DFT results

Nb6PtAg [Pm-3] by DFT-r2SCAN → Bader partial charge averaged over Nb sites 0.55 e, Bader partial charge averaged over Pt sites -2.06 e, Bader partial charge averaged over Ag sites -1.27 e
HfFeIr4Zn2 [P4/mmm] by DFT-r2SCAN → Bader partial charge averaged over Hf sites 1.84 e, Bader partial charge averaged over Fe sites 0.87 e, Bader partial charge averaged over Ir sites -0.94 e, Bader partial charge averaged over Zn sites 0.53 e
tetragonal YbCr2Si2 [I4/mmm] by DFT-r2SCAN → Bader partial charge averaged over Yb sites 1.46 e, Bader partial charge averaged over Cr sites 0.46 e, Bader partial charge averaged over Si sites -1.19 e
rhombohedral Y8PTe4Se3 [R-3m] by r2SCAN+rVV10 → Bader partial charge averaged over Y sites 1.67 e, Bader partial charge averaged over P sites -2.34 e, Bader partial charge averaged over Te sites -1.46 e, Bader partial charge averaged over Se sites -1.72 e
tetragonal BaIr2Al2 [P4/nmm] by DFT-r2SCAN → Bader partial charge averaged over Ba sites 1.24 e, Bader partial charge averaged over Ir sites -2.46 e, Bader partial charge averaged over Al sites 1.84 e
tetragonal SmCr2Si2 [I4/mmm] by DFT-r2SCAN → Bader partial charge averaged over Sm sites 1.50 e, Bader partial charge averaged over Cr sites 0.45 e, Bader partial charge averaged over Si sites -1.21 e
orthorhombic Zr3Al5 [Pmmm] by DFT-r2SCAN → Bader partial charge averaged over Zr sites 0.81 e, Bader partial charge averaged over Al sites -0.48 e
monoclinic BiTe2 [C2/m] by r2SCAN+rVV10 → Bader partial charge averaged over Bi sites 0.76 e, Bader partial charge averaged over Te sites -0.38 e
orthorhombic Sr3Ir2Zn3 [Cmcm] by DFT-r2SCAN → Bader partial charge averaged over Sr sites 1.31 e, Bader partial charge averaged over Ir sites -1.63 e, Bader partial charge averaged over Zn sites -0.22 e
rhombohedral LiSr3Be3(BO3)3F4 [R3m] by DFT-r2SCAN → Bader partial charge averaged over Li sites 0.92 e, Bader partial charge averaged over Sr sites 1.70 e, Bader partial charge averaged over Be sites 1.76 e, Bader partial charge averaged over B sites 2.41 e, Bader partial charge averaged over O sites -1.66 e, Bader partial charge averaged over F sites -0.89 e
monoclinic NaLa2WO6 [P21/c] by r2SCAN+U → Bader partial charge averaged over Na sites 0.87 e, Bader partial charge averaged over La sites 2.16 e, Bader partial charge averaged over W sites 2.83 e, Bader partial charge averaged over O sites -1.34 e
monoclinic Sn4SiAs6 [Cc] by r2SCAN+rVV10 → Bader partial charge averaged over Sn sites 0.71 e, Bader partial charge averaged over Si sites 1.44 e, Bader partial charge averaged over As sites -0.71 e
La4CoAu [C2/c] by DFT-r2SCAN → Bader partial charge averaged over La sites 0.97 e, Bader partial charge averaged over Co sites -1.81 e, Bader partial charge averaged over Au sites -2.07 e
monoclinic Na2U3Se8 [C2/m] by r2SCAN+rVV10 → Bader partial charge averaged over Na sites 0.87 e, Bader partial charge averaged over U sites 2.00 e, Bader partial charge averaged over Se sites -0.97 e
tetragonal Sc2NiCuC [P4/mmm] by DFT-r2SCAN → Bader partial charge averaged over Sc sites 1.61 e, Bader partial charge averaged over Ni sites -0.26 e, Bader partial charge averaged over Cu sites -1.27 e, Bader partial charge averaged over C sites -1.70 e
monoclinic Rb3Mg2NpSe6 [C2/m] by r2SCAN+rVV10 → Bader partial charge averaged over Rb sites 0.78 e, Bader partial charge averaged over Mg sites 1.69 e, Bader partial charge averaged over Np sites 1.92 e, Bader partial charge averaged over Se sites -1.27 e